Calculated properties

compound; symmetry; system; method; remark; workfunction [eV]
ZrSnSe4 (zirconium tin selenide); C2/m; freestanding sheet, 2-layer stack; r2SCAN; -; 6.1
Ru-Al compound Ru2Al3; -; (001) slab, approximately 14 Å thick; revPBE; -; 3.2
CuTe; Fm-3m; (110) surface, 9.5 Å film; PBE+D3(BJ); -; 4.5
GeSb2S2Te2; -; Sb-site Sn (Sn_Sb) (site 1 of 2) in a sheet, doped with 25% tin; LDA; doubtful; 5.1
Nb; -; (001) slab, approximately 12 Å thick; LDA; -; 3.9
CoFe; Cmmm; (010) surface, 4.0 Å film; PBEsol; -; 5.0
L21 VMn2Al; -; (110) slab, d_slab = 8.1 Å; PBEsol; doubtful; 4.8
NiAs-type VP; P63/mmc; (10-10) slab, d_slab = 8.0 Å; r2SCAN; -; 4.8
ordered Ta0.5Nb0.5N; Imm2; (100) slab, d_slab = 5.9 Å; PBE; -; 4.2
Hf-Ti compound HfTi2; C2/m; (100) slab, d_slab = 4.8 Å; r2SCAN; -; 4.3
pyrite-type PtSb2; Pa-3; (001) slab, d_slab = 9.7 Å; PBEsol; -; 4.7
Bi2Te3 (bismuth telluride); -; Te-site Sb (Sb_Te) (6-fold site) in a sheet, substituted fraction x = 1/21; optB86b-vdW; -; 5.4
ordered Ga0.8Al0.2Sb; R3m; (11-20) slab, d_slab = 6.5 Å; PBEsol; doubtful; 4.7
Fe-Co-Ni compound FeCoNi2; Pmm2; (110) slab, d_slab = 8.1 Å; r2SCAN; -; 5.0
NbSSe; P63mc; freestanding sheet, 2-layer stack; MS2; doubtful; 6.0
PtTe (platinum telluride); R-3m; freestanding sheet, 2-layer stack; LDA; -; 4.8